DFT results

ordered KAlSe0.5S1.5 (P1) by r2SCAN -> ΔH_f -1.46 eV/atom
CaSr2P2O8 (R-3m) by MACE-MPA-0 (machine-learned potential) -> ΔH_f -3.04 eV/atom
ordered Ti4Al2.5Ga0.5 (Immm) by vdW-DF2 (remark: doubtful: it includes the strain energy of another functional's geometry) -> ΔH_f -0.32 eV/atom
magnesium cobalt oxide (Mg2Co3O8) (C2/m) by PBEsol -> ΔH_f -1.59 eV/atom